DFT results

compound  symmetry  system  theory  remark  result
triclinic CaGe<sub>2</sub>O<sub>5</sub>  -  Mn substitutional on Ge (Mn<sub>Ge</sub>) (site 3 of 3), 1 in every 8 substituted  DFT (LDA)  doubtful: it includes the strain energy of another functional's geometry  substitution energy 1.22 eV
ZnAgPtSc  F-43m, #216  -  DFT-r2SCAN  -  volume per atom 16.5 Å³ per atom
D03 Fe<sub>3</sub>Ge  -  In substitutional on Fe (In<sub>Fe</sub>) (next to 4 Fe and 4 Ge), 4.17% In substitution  optPBE-vdW  -  average DOS within approximately ±0.4 eV of the Fermi level 0.865 states/eV per atom; near-E<sub>F</sub> spin polarization -4.88 %; maximum spin magnetic moment on a single atom 2.513 μB
Ag<sub>2</sub>Au<sub>3</sub>  P4/m, #83  neutral interstitial Ag (Ag<sub>i</sub>), 30-atom simulation cell, Au-rich chemical potentials  DFT-PBEsol  -  E<sub>form</sub> 4.01 eV
PdMnNb<sub>2</sub>  P4/mmm, #123  Cu substitutional on Pd (Cu<sub>Pd</sub>), 1 in every 8 substituted  BEEF-vdW  -  substitution energy 0.99 eV
LiMn3Pt4Sn4  P-43m  -  r2SCAN+rVV10  -  net magnetization 1.00 μB per atom
Sc4IrCoNi2  R-3m  -  BLYP  -  average DOS within approximately ±0.2 eV of the Fermi level 0.619 states/eV per atom
Pb2SnSSe2  P-3m1  (11-20) surface, 4.2 Å film  HISS  -  computed E<sub>g</sub>^dir 2.195 eV
Co<sub>3</sub>Rh<sub>3</sub>WTi  P-4m2, #115  neutral W-on-Rh antisite defect (W<sub>Rh</sub>) (next to 4 Co, 4 Rh and 4 Ti), calculated in a cell of 32 atoms  DFT-r2SCAN  -  mean radial shift ⟨Δr⟩ of the defect's first neighbours (negative if inward) 0.016 angstrom; largest displacement of a host atom 0.067 angstrom
Ti3Au5  P4/mmm  (110) surface, 4.8 Å film  DFT-HSE06  doubtful: it includes the strain energy of another functional's geometry  specific surface energy 1.15 J/m^2
LiMgPtSb  F-43m  (110) surface, 9.1 Å film  r2SCAN+rVV10  -  average DOS within approximately ±0.2 eV of the Fermi level 0.126 states/eV per atom
orthorhombic antiperovskite Ba<sub>3</sub>GeO(001)  -  film thickness 7.4 Å  HISS  doubtful: it includes the strain energy of another functional's geometry  specific surface energy 0.38 J/m^2